First-principles data

compound & case & method & remark & result \\
\hline
low-density amorphous structure of InGaZnO$_{4}$ at 5.24 grams per cubic centimetre & Zn atom (bonded to 3 O and 1 H; to 4 O without the defect; 1.80 Å from the defect) at interstitial H (charge -1; as H on metal; nearest metals Zn at 1.6 Å, Zn at 1.8 Å, Zn at 3.3 Å, Ga at 3.4 Å and Ga at 3.7 Å) & r²SCAN & such values missed their lab check; a learned potential made the glass; usually not the lowest form at this charge & ⁶⁷Zn quadrupolar coupling constant C_Q -23.4 MHz; asymmetry η$_{Q}$ of the quadrupole coupling tensor 0.53 \\
amorphous In-Ga-Zn-O (In:Ga:Zn = 2:1:1) & Zn atom (neighbours O at 1.89, 1.90, 1.95 and 1.98 Å; nearest metal Zn at 2.70 Å; 2.35 Å from the defect) at an O vacancy (charge +2; the missing O was bonded to 2 In and 1 Zn; nearest metals In at 2.2 Å, Zn at 2.4 Å, In at 2.4 Å, In at 3.1 Å and Zn at 3.2 Å) & LAK on r2SCAN geometries & such values missed their lab check; a learned potential made the glass & ⁶⁷Zn quadrupolar coupling constant C_Q -18.5 MHz; asymmetry η$_{Q}$ of the quadrupole coupling tensor 0.72 \\
indium zinc oxide (amorphous, 1 In per 5 Zn) & Zn atom (bonded to 5 O at 1.99 to 2.21 Å), melt-quench model no. 1, without defects & LAK on r2SCAN geometries & such values missed their lab check; a learned potential made the glass; the sign means little, as η is near 1 & ⁶⁷Zn quadrupolar coupling constant C_Q 12.0 MHz \\
amorphous In-Ga-Zn-O (In:Ga:Zn = 1:1:2) & Zn atom (bonded to 4 O; 3.83 Å from the defect) at an O vacancy holding two H (charge 0; as two H on metals; the missing O was bonded to 1 In, 1 Ga and 2 Zn; nearest metals In at 1.9 Å, Zn at 2.4 Å, Zn at 2.4 Å, Ga at 2.7 Å and Zn at 3.4 Å) & HSE06 on r2SCAN geometries & such values missed their lab check; a learned potential made the glass; includes a lasting rearrangement of the glass & ⁶⁷Zn quadrupolar coupling constant C_Q -13.8 MHz \\